Computed values

amorphous SiO2 with 4.1 OH per nm², reaction O-H* + Hf(OtBu)4 → O-Hf(OtBu)3* + tBuOH (Hf(OtBu)4 = tetrakis(tert-butoxo)hafnium) at a full inhibitor layer of bis(dimethylamino)dimethylsilane (bound by SiMe2(NMe2)2 + H* → SiC4H12N* + C2H7N; 2.1 per nm²), less one molecule per cell,, 1.45 nm² cell, gas at 10 Pa by transition-state theory on ωB97M-V//r²SCAN+rVV10 (remark: not checked against measurements; crowded by its periodic images; one patch of a glass that a learned potential made; the reference layer relaxed to a lower form; the slab has a lower form; with estimated vibrations) → log10 of the net turnover frequency in s⁻¹ at 150 °C, neglecting competing reactions 3.0, log10 of the net turnover frequency in s⁻¹ at 250 °C, neglecting competing reactions 1.4, log10 of the net turnover frequency in s⁻¹ at 350 °C, neglecting competing reactions 0.3